Computed values

Within HSE06, on the structure from r²SCAN+rVV10, of the electrons alone, at long wavelengths, γ-Na2BeF4 [Pnma] is found to have a n<sub>HSE06</sub> of 1.311 and a birefringence Δn calculated with HSE06 of 0.006.
Rb<sub>3</sub>TaO<sub>4</sub> (rubidium tantalum oxide) [I-42m] was studied in HSE06, on the structure from r²SCAN, of the electrons alone, at long wavelengths, where its n<sub>HSE06</sub> equals 1.575 and its birefringence Δn calculated with HSE06 equals 0.004.
CaGeTe2 [R-3m] was studied in HSE06, on the structure from r²SCAN, of the electrons alone, at long wavelengths, where its n<sub>HSE06</sub> equals 3.374 and its birefringence Δn calculated with HSE06 equals 0.451.
Li<sub>2</sub>HfF<sub>6</sub> (lithium hafnium fluoride) [P-31m] was studied in HSE06, on the structure from r²SCAN, of the electrons alone, at long wavelengths, where its n<sub>HSE06</sub> equals 1.471 and its birefringence Δn calculated with HSE06 equals 0.006.